Simulation summary

According to RPBE on r²SCAN+rVV10 geometries, one Ag atom on substrate-free monolayer 1H-MoS<sub>2</sub> with one vacant Mo site (remark: the same calculation in r2SCAN+rVV10 missed its lab check) has an E<sub>ads</sub> at the most favorable site, referenced to the isolated atom, positive for binding of 2.17 eV, a transition-state energy for penetration relative to the free atom of -2.14 eV, a relative energy of the deepest site (zero: adatom on pristine sheet) of -2.01 eV and a transition-state energy for passing through the sheet, relative to an adatom on the pristine sheet of -1.98 eV.